transition-state theory on ωB97M(2)//PBE0-D3(BJ) run on gas-phase reaction Ge(Me-amd)2 + H2O → Ge(OH)(Me-amd) + HMe-amd, Me-amd: N,N'-dimethylacetamidinato (remark: not checked against measurements; the barrier from the reactants' complex may be much higher) finished: log10 of the pseudo-first-order rate constant in s⁻¹ at 100 Pa of co-reactant and 200 °C = -3.5, log10 of the pseudo-first-order rate constant in s⁻¹ at 100 Pa of co-reactant and 300 °C = -2.5, log10 of the pseudo-first-order rate constant in s⁻¹ at 100 Pa of co-reactant and 400 °C = -1.7
r2SCAN+rVV10 run on EtCOOH adsorbed on Si(100)-(2×1), with one H on each dimer atom, coverage 0.85 per nm², intact (remark: at best metastable, as a reacted form is lower in r2SCAN+rVV10) finished: net Bader charge of the adsorbate = -0.03 e, vacuum-level change caused by the adsorbate = -0.40 eV
HSE06 on r2SCAN geometries run on amorphous InGaZnO4 quenched at 3 K/ps, In atom (bonded to 6 O; 2.63 Å from the defect) at interstitial H (charge -1; as a hydroxyl; nearest metals Zn at 2.3 Å, Zn at 2.5 Å, In at 2.6 Å, In at 2.6 Å and Ga at 3.0 Å) (remark: such values missed their lab check, which had only other elements; a learned potential made the glass; it may ionize in a larger cell; metals trap two of the electrons, and in HSE06 such forms are almost never as stable as charge +1) finished: ¹¹⁵In NQCC (C_Q) = 216 MHz
a collision-limit estimate on r2SCAN-D4//PBE0-D3(BJ) run on gas-phase reaction Al(NCO)3 → Al(NCO)2 + NCO (remark: not checked against measurements) finished: upper bound on log10(k∞/s⁻¹) at 200 °C = -35.8, upper bound on log10(k∞/s⁻¹) at 300 °C = -26.2, upper bound on log10(k∞/s⁻¹) at 400 °C = -19.5
DFT (r2SCAN) run on GaAs (F-43m) with Se replacing 3.7% of the As atoms (8.1×10²⁰ cm⁻³), periodic array of neutral dopants, at the undoped r2SCAN lattice (remark: rough, as the carriers share unlike valleys) finished: mean lattice strain Δa/a on cell relaxation = 0.291 %, dopant lattice expansion coefficient β = (Δa/a)/N = 3.57 Å^3
rev-vdW-DF2 run on CCC* → C2* + C* on Ru(10-11) (remark: this method missed its lab check) finished: activation energy from the adsorbed reactant = 0.85 eV
harmonic transition-state theory on RPBE//rev-vdW-DF2 run on the reaction Ru(dmbd)(CO)* → Ru(CO)* + dmbd* on Al-terminated RuAl(100), dmbd: 2,3-dimethylbutadiene (remark: a much lower path may exist; only an estimate, as no saddle converged) finished: log10 kf(200 °C) in s⁻¹ = -3.6, log10 kf(300 °C) in s⁻¹ = -0.6, log10 kf(400 °C) in s⁻¹ = 1.5, 300 °C reverse rate constant per site at unit coverages, log10(k/s⁻¹) = 5.0
r2SCAN+rVV10 run on clean (110) surface of tungsten, reaction [C3H8N]* + Hf(NMe2)4 → NMe2* + [C3H8N]Hf(NMe2)3* (Hf(NMe2)4 = tetrakis(dimethylamido)hafnium) at a full inhibitor layer of trimethylamine (bound by NMe3 → C3H8N* + ½ H2; 3.4 per nm²), less one molecule per cell,, 1.48 nm² cell (remark: not checked against measurements; an unconfirmed saddle) finished: transition-state energy referenced to the reactants at infinite separation = 1.13 eV, surface reaction barrier starting from the adsorbed state = 2.03 eV